DFT results

r2SCAN meta-GGA predicts that In<sub>2</sub>SeTi<sub>6</sub> (Fm-3m) has a V/N of 19 Å³ per atom.

DFT (PBEsol) predicts that Au<sub>4</sub>BiPd<sub>4</sub> (I4/mmm) has a V/N of 17 Å³ per atom.

MACE-MPA-0 (machine-learned potential) gives K<sub>3</sub>S<sub>4</sub>W (I-43m) a V/N of 30 Å³ per atom.

MACE-MPA-0 (machine-learned potential) predicts that Ag<sub>3</sub>Cu<sub>2</sub> (P4/nmm) has a V/N of 16 Å³ per atom.

optPBE-vdW gives InLaSe<sub>2</sub> (R-3m) a V/N of 33 Å³ per atom.